ordered CuIn<sub>0.5</sub>Al<sub>0.5</sub>SSe (C2, No. 5) by vdW-DF3-opt2 (remark: doubtful: it includes the strain energy of another functional's geometry) → formation enthalpy -0.62 eV/atom